DFT results

compound  symmetry  case  functional  remark  result
CoLiSO$_{4}$F  #2  Bi atom occupying a Co lattice site (Bi$_{\mathrm{Co}}$) (site 1 of 2), 1 out of 4  HSE12  -  theoretical largest eigenvalue gap in the neighborhood of the Fermi level 3.182 eV; theoretical energy gap between occupied and unoccupied states 0.130 eV; net spin magnetisation per cell 8 μ_B; highest spin moment of any atom 2.728 μ_B
A-site-ordered perovskite Cu$_{3}$Cr$_{4}$LaO$_{12}$  -  B atom occupying an O lattice site (B$_{\mathrm{O}}$), 1 out of 24  DFT-r2SCAN  doubtful: a label or description may not fit the structure that was computed  mean dopant-site bond length (CN = 3) 1.866 angstrom
NiCo$_{2}$Fe$_{5}$  #160  Al atom occupying a Fe lattice site (Al$_{\mathrm{Fe}}$) (site 2 of 5), 1 out of 20  MACE-MPA-0 (machine-learned potential)  -  ΔE$_{sub}$ -1.04 eV
φ-In$_{2}$Ag  -  Hf atom occupying an In lattice site (Hf$_{\mathrm{In}}$), 1 out of 16  DFT-r2SCAN  -  ΔE$_{sub}$ 0.49 eV
SnFe$_{3}$Ge(10-11)  #166  t$_{film}$ = 12.7 Å  DFT-PBEsol  -  work function 4.60 eV
In$_{2}$SrBaI$_{6}$  #146  -  SevenNet-l3i5 (machine-learned potential)  -  E$_{form}$ -1.35 eV/atom
Fe$_{3}$CrNb$_{2}$  #194  Sc atom occupying a Nb lattice site (Sc$_{\mathrm{Nb}}$), 1 out of 12  DFT-PBEsol  -  ΔE$_{sub}$ 0.09 eV
IrNb$_{3}$  #223  Pb atom occupying a Nb lattice site (Pb$_{\mathrm{Nb}}$), 1 out of 24  DFT-HSE06  -  average DOS within approximately ±0.4 eV of the Fermi level 0.466 states/eV per atom
GaFeV$_{2}$  #40  neutral missing vanadium atom (Va$_{\mathrm{V}}$) (site 2 of 2), 32 atoms/cell  DFT-r2SCAN  -  mean radial displacement of the defect's first coordination shell (positive outward) 0.000 angstrom; maximum atomic displacement in the host lattice 0.184 angstrom
B19 AuTi(100)  #51  t$_{film}$ = 4.6 Å  AM05  -  work function 3.87 eV
Ni$_{2}$Ge (dinickel germanide)  #194  Pd atom occupying a Ni lattice site (Pd$_{\mathrm{Ni}}$) (11-fold site), 1 out of 24  DFT-r2SCAN  -  cell parameter a 4.000 angstrom; cell parameter along the c axis 5.057 angstrom; mean dopant-site bond length (CN = 11) 2.601 angstrom; volumetric strain based on volume per atom 1.492 %
Mn$_{2}$PbCl$_{6}$(10-11)  #162  t$_{film}$ = 12.4 Å  r2SCAN+rVV10  -  EA 3.71 eV
ZnCuPtY$_{3}$Mg$_{3}$  #143  neutral missing Y atom (V$_{\mathrm{Y}}$), pure-element reservoirs, 27-atom supercell  OFR2  doubtful: it includes the strain energy of another functional's geometry  defect formation energy 2.89 eV
Ni$_{2}$Pr  #227  neutral missing Ni atom (V$_{\mathrm{Ni}}$), 24 atoms/cell  DFT-PBEsol  -  mean radial displacement of the defect's first coordination shell (positive outward) 0.069 angstrom; maximum atomic displacement in the host lattice 0.211 angstrom
Zn$_{3}$HgBe$_{2}$Te$_{6}$  #8  S atom occupying a Te lattice site (S$_{\mathrm{Te}}$) (site 6 of 6), 1 out of 18  DFT (LDA)  -  theoretical largest eigenvalue gap in the neighborhood of the Fermi level 0.882 eV; theoretical energy gap between occupied and unoccupied states 0.882 eV
Mo$_{6}$VNb  #123  -  r2SCAN+SOC  -  average DOS within approximately ±0.4 eV of the Fermi level 0.515 states/eV per atom